Calculated properties

Compound; Space group; Case; Method; Remark; Result
a vacancy of O at the 180° domain wall on (010) in polar orthorhombic (Pca21) HfO2; -; with the tetragonal pattern reversed and the polar layers in register, which is locally Pbca, at -2% biaxial strain across the polar axis, charge +2, defect at (0.25, 0.75, 0.25) of the non-polar parent's cell, 3-fold O site, one defect per 52 Å² of wall, wall moving with oxygen crossing the cation plane; PBEsol on r2SCAN+rVV10 geometries; "not checked against measurements; uncorrected for its images' field, which can attract the wall"; "energy barrier for the DW to step through the point defect, easy direction of motion 0.876 eV; E_b (wall step through the defect, harder direction) 0.977 eV; overall barrier to wall passage through the defect, lower-barrier direction 1.028 eV; overall energy barrier for the domain wall to pass the defect, harder direction 1.028 eV"
ZrHfO4; Pc; Ga(Hf)-Vac(O) pair, polar orthorhombic phase, Hf and Zr in alternate (001) planes, charge +2, spin 1/2, on the O site with 2 Hf and 1 Zr at a mean 2.11 Å, about C1 symmetry, nucleus: Ga with 5 O at 1.88 to 2.12 Å, part of the defect, 2.01 Å from the atom with the most spin; HSE06 hybrid DFT; the isotropic part lacks core polarization; "principal value of A(⁶⁹Ga) closest to zero -63.8 MHz; middle principal value of A(⁶⁹Ga) by magnitude -65.1 MHz; largest-magnitude principal value of the ⁶⁹Ga hyperfine tensor -67.5 MHz"
the second transition state in the aqueous cleavage of the Si-N bond of Si(OH)3-NHSiH3 (a cluster model of silicon nitride) by HF; -; "no further explicit waters, etchant at 1 mol/L, associative path; at this point: Si-N breaks"; B3LYP-D4/C-PCM; -; "distance between the central Si and the leaving N 2.730 angstrom; imaginary frequency magnitude 130 cm-1"
pristine TiN(100); -; "Al atom (in C2H6Al; bonded to 2 C, and to N and Ti of the surface) of the adsorbed product of the step AlMe3 → AlMe2* + Me*, surface coverage 0.86 nm⁻²"; RPBE ΔSCF on r2SCAN+rVV10 geometries; "not checked against measurements; the program warned about the relaxation's electronic state; the product may have lower forms"; core-level Al 2p3/2 binding-energy shift (relative to Al bonded to 3 C in gaseous AlMe3, after adding the adsorbate-free surface's work function) -4.08 eV
amorphous indium-zinc oxide (2:1 In:Zn); -; "O atom (bonded to 3 In and 1 Zn; 3.69 Å from the defect) at an O vacancy (charge +2; the missing O was bonded to 3 In; nearest metals In at 2.0 Å, In at 2.3 Å, Zn at 3.3 Å, In at 3.3 Å and In at 3.6 Å)"; r2SCAN meta-GGA; "such values missed their lab check; a learned potential made the glass; the structure isn't a minimum in HSE06; includes a lasting rearrangement of the glass"; "¹⁷O QCC (C_Q) -2.25 MHz; electric field gradient asymmetry parameter 0.02"
amorphous indium gallium zinc oxide with an atomic ratio of In:Ga:Zn = 3:2:1; -; "Zn atom (bonded to 4 O; 2.71 Å from the defect) at interstitial H (charge +1; as a hydroxyl; nearest metals Zn at 2.4 Å, In at 2.5 Å, Zn at 2.5 Å, Ga at 2.6 Å and Zn at 2.7 Å)"; HSE06 on r2SCAN geometries; "such values missed their lab check; a learned potential made the glass"; ⁶⁷Zn C_Q 19.7 MHz
RhSi; Pnma; dissolved Au, rich limits set by the pure elements or spontaneous vacancies, ignoring other compounds; optB86b-vdW on r2SCAN geometries; not checked against measurements; "activation energy for interstitial diffusion at equilibrium under Rh-rich conditions, referenced to the most stable site 2.88 eV; activation energy for interstitial diffusion at equilibrium under Si-rich conditions, referenced to the most stable site 4.40 eV"
substitutional defect Pb_Mo in an unsupported 2H-MoS2 sheet one monolayer thick; -; -; r2SCAN+rVV10; -; favoured charge state q for E_F in the middle of the gap 0.00 e
GaN; -; Ca(Ga)-Ge(Ga) pair, charge +1, spin 1/2, about C1 symmetry, nucleus: Ca with 4 N at 2.19 to 2.27 Å, part of the defect, 2.25 Å from the atom with the most spin; r2SCAN on HSE06 geometries; the isotropic part lacks core polarization; "⁴³Ca Fermi contact coupling -4.66 MHz; anisotropic ⁴³Ca hyperfine constant b (A∥ = a + 2b) -6.54 MHz"
Pt diffusion along the coincidence interface between Rh (111) and the O-terminated (0001) face of α-quartz SiO2; -; coincidence-site match of 13:4 surface cells, θ = 13.9°, SiO2 strain -1.5%, -1.5%; DFT (PBEsol); "the same calculation in r2SCAN missed its lab check; an idealized interface"; "vacancy-mediated migration barrier of substitutional Pt on Rh sites along [-101], as an Pt–vacancy pair 2.22 eV; vacancy-mediated migration barrier of substitutional Pt on Rh sites along [1-21], as an Pt–vacancy pair 2.22 eV; barrier to platinum migration by an interstitial or interstitialcy mechanism along [-101] 2.61 eV; barrier to platinum migration by an interstitial or interstitialcy mechanism along [1-21] 2.61 eV"
CdTe; F-43m; one-dimensional strain normal to (100), laterally clamped; r2SCAN meta-GGA; past the first instability in r2SCAN; "Cauchy stress at 27% tensile strain 9.66 GPa; Cauchy stress at 30% tensile strain 10.2 GPa; Cauchy stress at 33% tensile strain 10.7 GPa; Cauchy stress at 36% tensile strain 11.1 GPa; Cauchy stress at 39% tensile strain 11.4 GPa; Cauchy stress at 42% tensile strain 11.6 GPa"
gaseous MnOCl2; -; name: dichlorooxomanganese; binary-encounter-Bethe (BEB) theory on Hartree-Fock orbitals with an ωB97M-V threshold; "not checked against measurements; its ionization threshold is unsure"; 12 eV total electron ionisation (EI) cross-section 0.0264 Å²
silicon (100) surface in the 2×1 reconstruction with one iodine atom at each end of every dimer; -; etch step (*Si)2(*SiI)SiI + HF(g) → (*Si)2SiIF + *SiHI (HF breaking the Si-Si dimer bond), cell area 1.18 nm²; HSE06-D3(BJ)//r2SCAN+rVV10; "includes the strain of a crowded layer; its k-points omit Γ, so the gap may be too wide"; "calculated E_gap (thin slab, incl. surface states, before reaction) 1.84 eV; slab HOMO energy vs. vacuum before the reaction step -5.86 eV; vacuum-aligned LUMO level of the starting slab -4.01 eV; calculated transition-state bandgap of the thin slab with surface states 1.88 eV; calculated post-reaction thin-slab bandgap (products adsorbed, surface states included) 1.88 eV"
low quartz (SiO2); -; Hf(Si)-Li(i) pair, charge 0, spin 1/2, about C2 symmetry, nucleus: O with 2 Si at 1.62 to 1.63 Å, 3.49 Å from the atom with the most spin, mean of 2 alike; r2SCAN on HSE06 geometries; this charge is never the stable one; "¹⁷O quadrupole coupling constant -5.24 MHz; Voronoi spin population of the atom 0.012 electrons"
Pt(111)-supported Mn5 cluster; -; lowest in energy among the heaped or upright isomers; r2SCAN+rVV10; -; "minimum intra-cluster Mn-Mn bond length 2.56 angstrom; shortest adsorbate–Pt(surface) distance 2.48 angstrom; Q_Bader of the cluster 2.69 e; net Hirshfeld spin moment of the cluster 5.1 μ_B; E_adh (vs. isolated cluster at its as-adsorbed geometry, positive if bound) 13.79 eV"
isolated Al adatom on a 1T-HfS2 monolayer; -; -; r2SCAN+rVV10; may depend on the cell and k-mesh; "shortest adatom–S bond length at the global-minimum site 2.60 angstrom; height above the topmost atom of the clean surface at the most stable adsorption site 1.61 angstrom; q_Bader at the most stable adsorption site 1.03 e; Hirshfeld spin moment (absolute value) of the adsorbed atom at its global-minimum adsorption site 0.00 μ_B"
Al,H-codoped monoclinic ZrO2 (P21/c) with Al on 3.12% of cation sites and H on 1.56% of anion sites; -; zero pressure, one Zr31AlO63H SQS; r2SCAN+rVV10; not checked against measurements; "smallest pseudocubic lattice constant 5.131 angstrom; intermediate pseudocubic lattice parameter 5.207 angstrom; longest pseudocubic lattice parameter 5.310 angstrom"
GaAs; -; F(As) center, growth conditions chosen to minimise the dopant's formation energy, chemical potentials of -3.88 eV (F) and -0.9 eV (As) referenced to the elements; r2SCAN with HSE06 band edges; "not converged with the cell's size; not checked against measurements"; formation energy E_f of the defect with charge -2 for a Fermi level at the top of the valence band 5.41 eV
NbSi2; P6222; vacancy-mediated Fe diffusion, substituting for Nb, as a complex with a vacant Nb site; optB86b-vdW on r2SCAN geometries; -; Fe magnetic moment at the saddle point 0 μ_B
W diffusion along the [1-210] symmetric tilt boundary with a (20-21) boundary plane in hcp Ru; -; -; RPBE; the same calculation in r2SCAN missed its lab check; "vacancy-mediated migration barrier of substitutional W on Ru sites along [1-210], as an W–vacancy pair 1.21 eV; vacancy-mediated migration barrier of substitutional W on Ru sites along [10-1-4], as an W–vacancy pair 2.37 eV"
IrO2; P42/mnm; Mn(Ir) center; RPBE on r2SCAN geometries; not checked against measurements; dissolution energy of Mn with elemental bulk Mn and Ir as reference states -2.58 eV
zinc blende Al0.67Sc0.33N with Mg on 4.17% of the cation sites and Si on 4.17% of the cation sites; -; stress-free, one quasi-random Al28Sc16Si2Mg2N48 cell; r2SCAN+rVV10; not checked against measurements; lattice parameter a 4.534 angstrom
O-vacancy defect near the interface between HfO2 and GaAs(110); -; 0.8 Å into the amorphous HfO2 from interface 1, the upper (110) face of GaAs against HfO2, at a site bonded to 1 Ga + 2 Hf; HSE06 hybrid DFT; "one site in one model; a metastable level; the glass itself may hold the carrier; not converged with the cell's size; this method missed its lab check; includes rebonding"; "vertical transition level relative to the valence band maximum of GaAs, q = -1 → -2 1.41 eV; E_relax after vertical transition (-1 → -2) 0.37 eV; vertical transition level relative to the valence band maximum of GaAs, q = -2 → -1 0.67 eV; E_relax after vertical transition (-2 → -1) 0.37 eV; ΔQ between the relaxed geometries of charge states -1 and -2 4.1 amu^½ Å"
AlAs; -; O(As) center, charge state -1, O relaxed off-center; HSE06 (partly with r2SCAN force constants) + T-matrix; "not checked against measurements; the defect's scattering is probably a little low; a charged defect's resonance can depend on the cell's size"; lowest resonance frequency in phonon scattering from the phase shifts, including broad resonances 4.5 THz